r2SCAN gives intermetallic ZrPtIn2 (No. 63) a reflectance at 450 nm of 50 %, a reflectance at 550 nm of 57 %, a reflectance at 633 nm of 55 % and a reflectance at 650 nm of 55 %. r2SCAN predicts that Li3Sn2 (P21/m) has a reflectance at 450 nm of 58 %, a reflectance at 550 nm of 62 %, a reflectance at 633 nm of 61 % and a reflectance at 650 nm of 61 %. r2SCAN predicts that Hf3Zr2TaN6 (hafnium zirconium tantalum nitride) (No. 12) has a reflectance at 450 nm of 79 %, a reflectance at 550 nm of 87 %, a reflectance at 633 nm of 90 % and a reflectance at 650 nm of 91 %. r2SCAN gives La2Au3Zn4Ga (P-4m2) a reflectance at 450 nm of 48 %, a reflectance at 550 nm of 59 %, a reflectance at 633 nm of 63 % and a reflectance at 650 nm of 63 %. r2SCAN predicts that B2CoFe4Si (No. 140) has a reflectance at 450 nm of 51 %, a reflectance at 550 nm of 52 %, a reflectance at 633 nm of 51 % and a reflectance at 650 nm of 51 %. r2SCAN predicts that Zr2Rh4Ir2B (zirconium rhodium iridium boride) (No. 139) has a reflectance at 450 nm of 57 %, a reflectance at 550 nm of 49 %, a reflectance at 633 nm of 51 % and a reflectance at 650 nm of 51 %. r2SCAN predicts that intermetallic Ni3InGa2 (No. 191) has a reflectance at 450 nm of 49 %, a reflectance at 550 nm of 59 %, a reflectance at 633 nm of 65 % and a reflectance at 650 nm of 66 %. r²SCAN+U+rVV10 gives Br2Cl4CoK2 (No. 12) a reflectance at 450 nm of 16 %, a reflectance at 550 nm of 8 %, a reflectance at 633 nm of 5 % and a reflectance at 650 nm of 5 %. r2SCAN gives intermetallic TaRh6In5 (No. 65) a reflectance at 450 nm of 52 %, a reflectance at 550 nm of 53 %, a reflectance at 633 nm of 50 % and a reflectance at 650 nm of 50 %. r2SCAN predicts that Zr4AsP3 (R-3m) has a reflectance at 450 nm of 40 %, a reflectance at 550 nm of 40 %, a reflectance at 633 nm of 44 % and a reflectance at 650 nm of 46 %. r²SCAN+rVV10 predicts that CuIn2AsSe2 (I-4m2) has a reflectance at 450 nm of 30 %, a reflectance at 550 nm of 31 %, a reflectance at 633 nm of 29 % and a reflectance at 650 nm of 29 %. r2SCAN predicts that intermetallic Pt7Ag5 (No. 25) has a reflectance at 450 nm of 60 %, a reflectance at 550 nm of 67 %, a reflectance at 633 nm of 70 % and a reflectance at 650 nm of 71 %. r2SCAN gives Pd4PtSn (Cmmm) a reflectance at 450 nm of 57 %, a reflectance at 550 nm of 60 %, a reflectance at 633 nm of 63 % and a reflectance at 650 nm of 64 %. r2SCAN gives intermetallic Zr2IrCu (No. 225) a reflectance at 450 nm of 29 %, a reflectance at 550 nm of 39 %, a reflectance at 633 nm of 56 % and a reflectance at 650 nm of 60 %. r2SCAN gives Ba2CuGa2 (C2/m) a reflectance at 450 nm of 46 %, a reflectance at 550 nm of 47 %, a reflectance at 633 nm of 47 % and a reflectance at 650 nm of 48 %. r2SCAN gives intermetallic ZrTi2Ru (No. 123) a reflectance at 450 nm of 58 %, a reflectance at 550 nm of 54 %, a reflectance at 633 nm of 59 % and a reflectance at 650 nm of 59 %. r2SCAN predicts that Pd6Zn2B (palladium zinc boride) (No. 225) has a reflectance at 450 nm of 59 %, a reflectance at 550 nm of 68 %, a reflectance at 633 nm of 69 % and a reflectance at 650 nm of 68 %. r2SCAN gives ordered Ta2Ga0.5Al0.5 (No. 124) a reflectance at 450 nm of 53 %, a reflectance at 550 nm of 54 %, a reflectance at 633 nm of 52 % and a reflectance at 650 nm of 52 %. r2SCAN gives Hf2ZrNi4P4 (hafnium zirconium nickel phosphide) (No. 6) a reflectance at 450 nm of 47 %, a reflectance at 550 nm of 50 %, a reflectance at 633 nm of 50 % and a reflectance at 650 nm of 51 %. r2SCAN gives intermetallic Pd3Al2 (No. 139) a reflectance at 450 nm of 38 %, a reflectance at 550 nm of 61 %, a reflectance at 633 nm of 73 % and a reflectance at 650 nm of 75 %. r2SCAN predicts that intermetallic Ba3Pd7Pt2 (No. 166) has a reflectance at 450 nm of 51 %, a reflectance at 550 nm of 55 %, a reflectance at 633 nm of 51 % and a reflectance at 650 nm of 51 %. r2SCAN gives intermetallic ScPd6Sn2 (No. 12) a reflectance at 450 nm of 50 %, a reflectance at 550 nm of 51 %, a reflectance at 633 nm of 56 % and a reflectance at 650 nm of 57 %. r2SCAN predicts that intermetallic Ti3CrIr2 (No. 123) has a reflectance at 450 nm of 53 %, a reflectance at 550 nm of 55 %, a reflectance at 633 nm of 56 % and a reflectance at 650 nm of 56 %. r2SCAN gives ScMgZn2 (Fm-3m) a reflectance at 450 nm of 44 %, a reflectance at 550 nm of 42 %, a reflectance at 633 nm of 51 % and a reflectance at 650 nm of 52 %.